{"formula": "La8RhAl2", "sg": "Immm", "xc": "r²SCAN", "average partial charge on lanthanum by Bader partitioning [e]": 0.66, "average partial charge on rhodium by Bader partitioning [e]": -2.06, "average partial charge on aluminum by Bader partitioning [e]": -1.62}
{"formula": "HfZr2P2", "sg": "P4/mbm", "xc": "r²SCAN", "average partial charge on hafnium by Bader partitioning [e]": 0.88, "average partial charge on zirconium by Bader partitioning [e]": 1.34, "average partial charge on phosphorus by Bader partitioning [e]": -1.78}
{"formula": "Li₃AmO₄", "sg": "I4/mmm", "xc": "r²SCAN", "average partial charge on lithium by Bader partitioning [e]": 0.90, "average partial charge on americium by Bader partitioning [e]": 2.37, "average partial charge on oxygen by Bader partitioning [e]": -1.27}
{"formula": "SrIrGa₆", "sg": "P4/mmm", "xc": "r²SCAN", "average partial charge on strontium by Bader partitioning [e]": 1.35, "average partial charge on iridium by Bader partitioning [e]": -1.40, "average partial charge on gallium by Bader partitioning [e]": 0.01}
{"formula": "C₁₆H₁₁N₃", "sg": "P-1", "xc": "r²SCAN+rVV10", "average partial charge on carbon by Bader partitioning [e]": 0.13, "average partial charge on hydrogen by Bader partitioning [e]": 0.07, "average partial charge on nitrogen by Bader partitioning [e]": -0.98}
{"formula": "Al₂CrCl₈", "sg": "Pca2₁", "xc": "r²SCAN+U+rVV10", "average partial charge on aluminum by Bader partitioning [e]": 2.46, "average partial charge on chromium by Bader partitioning [e]": 1.39, "average partial charge on chlorine by Bader partitioning [e]": -0.79}
{"formula": "ScPd₈", "sg": "I4/mmm", "xc": "r²SCAN", "average partial charge on scandium by Bader partitioning [e]": 1.67, "average partial charge on palladium by Bader partitioning [e]": -0.21}
{"formula": "SrTcF₆", "sg": "R-3", "xc": "r²SCAN", "average partial charge on strontium by Bader partitioning [e]": 1.79, "average partial charge on technetium by Bader partitioning [e]": 2.42, "average partial charge on fluorine by Bader partitioning [e]": -0.70}
{"formula": "C₁₇H₁₃BrClNO", "sg": "P-1", "xc": "r²SCAN+rVV10", "average partial charge on carbon by Bader partitioning [e]": 0.04, "average partial charge on hydrogen by Bader partitioning [e]": 0.16, "average partial charge on oxygen by Bader partitioning [e]": -1.23, "average partial charge on nitrogen by Bader partitioning [e]": -1.13, "average partial charge on bromine by Bader partitioning [e]": -0.12, "average partial charge on chlorine by Bader partitioning [e]": -0.26}
{"formula": "GaF₃ (gallium trifluoride)", "sg": "Im-3", "xc": "r²SCAN", "average partial charge on gallium by Bader partitioning [e]": 2.26, "average partial charge on fluorine by Bader partitioning [e]": -0.75}
{"formula": "Bi₂S₆O₂₁", "sg": "P-1", "xc": "r²SCAN+rVV10", "average partial charge on bismuth by Bader partitioning [e]": 2.30, "average partial charge on sulfur by Bader partitioning [e]": 4.01, "average partial charge on oxygen by Bader partitioning [e]": -1.36}
{"formula": "Cm₂Sb", "sg": "I4/mmm", "xc": "r²SCAN+rVV10", "average Bader charge of Cm [e]": 0.85, "average partial charge on antimony by Bader partitioning [e]": -1.69}